At the PBEsol level, the zinc silicide ZnSi (space group Pnma, orthorhombic) shows an average DOS within approximately ±0.4 eV of the Fermi level of 0.281 states/eV per atom.